We ran r²SCAN+U on monoclinic AuU(PO$_{4}$)$_{2}$ in #12 and found that its sizes of spin moments (with spin-orbit coupling, U) is 0.82 μB.
When trigonal IrSeBr in #156 is calculated with r²SCAN+rVV10, the electron mass (in the ab plane) is 1.0 m_e and the electron mass (along c) is 0.76 m_e.
We ran DFT-r2SCAN on orthorhombic intermetallic HfTi$_{2}$Ir in #71 and found that its sizes of spin moments (with spin-orbit coupling, Ti) is 0.49 μB.
We ran DFT-r2SCAN on Y3Ni2Al9 in Immm and found that its permittivity at 633 nm (ε1) is 2.9 and its permittivity at 633 nm (ε2) is 23.
We ran DFT-r2SCAN on triclinic Ca₂LaRuO₆ in P1̄ and found that its hole mass (at 2° from [11−1]) is 2.9 m_e, its hole mass (at 4° from [111]) is 4.6 m_e and its hole mass (at 8° from [1−10]) is 17 m_e.
We ran r²SCAN+rVV10 on CsBr2F in P4/mmm and found that its bulk modulus is 21 GPa.
We ran DFT-r2SCAN on tetragonal intermetallic WMo in #129 and found that its electrons per atom (filled shells, W 5d) is 4.9, its band centre from the Fermi level (filled shells, W 5d) is -3.17 eV, its electrons per atom (filled shells, Mo 4d) is 5.2 and its band centre from the Fermi level (filled shells, Mo 4d) is -3.05 eV.
We ran DFT-r2SCAN on rhombohedral intermetallic Zr$_{2}$Co$_{3}$Sn$_{2}$ in #160 and found that its electrons per atom (filled shells, Zr 4d) is 3.2, its band centre from the Fermi level (filled shells, Zr 4d) is -2.43 eV, its electrons per atom (filled shells, Co 3d) is 7.9, its band centre from the Fermi level (filled shells, Co 3d) is -1.98 eV, its electrons per atom (filled shells, Sn 5s) is 1.3 and its band centre from the Fermi level (filled shells, Sn 5s) is -8.37 eV.